formula  symmetry  system  method  remark  energy per atom referenced to the Cm atomic arrangement [meV/atom]
ordered Ga0.5Al0.5As  P1, no. 1  P1-type ordering  LDA  doubtful: it includes the strain energy of another functional's geometry  -0.017
Li3PSeS3  Ama2  -  LAK  doubtful: it includes the strain energy of another functional's geometry  3.001
InGaAlAs3  Pmn21  -  PET-OMAD-S (machine-learned potential)  -  5.815
ordered In0.5Ga0.25Al0.25N  P1, no. 1  67% unlike-species pairs, P1 ordering  PET-OMat-S+D3(BJ) (machine-learned potential)  -  -0.145
gallium aluminum phosphide (GaAl2P3)  Cmc2_1, no. 36  33% unlike-species pairs, Cmc21 ordering  PBE  -  -0.517
ordered ZnS0.5Se0.25Te0.25  P1, no. 1  54% unlike-species pairs, P1 ordering  PET-OMat-S (machine-learned potential)  -  0.180
ordered W0.375Mo0.625N  C2/m, no. 12  -  PBEsol  doubtful: it includes the strain energy of another functional's geometry  -3.253
Ge2BiSbTe5  P1, no. 1  56% unlike-species pairs, P1 ordering  PBEsol  -  -2.458
ordered AlP0.5As0.5  Pm, no. 6  -  PBE  doubtful: it includes the strain energy of another functional's geometry  2.310
SnGe2Te3  P1, no. 1  56% unlike-species pairs, P1 ordering  PBE  -  -0.114
hafnium tantalum niobium carbide (HfTa2Nb2C5)  P1, no. 1  P1-type ordering  AM05  doubtful: it includes the strain energy of another functional's geometry  -2.696
ordered GaP0.25As0.5Sb0.25  P1, no. 1  60% unlike-species pairs, P1 ordering  SCAN  doubtful: it includes the strain energy of another functional's geometry  -0.755
Sc3Al2InN6  P-1  P-1 order with 43% unlike pairs  LDA  doubtful: it includes the strain energy of another functional's geometry  -1.636
Ga3PAs2  Cm, no. 8  Imm2-type ordering  WC  doubtful: it includes the strain energy of another functional's geometry  -2.033
GeSiN2O  P1, no. 1  64% unlike-species pairs, P1 ordering  r2SCAN+D3(BJ)  doubtful: it includes the strain energy of another functional's geometry  3.399
WNbCN  Pmn2_1, no. 31  -  optB86b-vdW  doubtful: it includes the strain energy of another functional's geometry  -11.14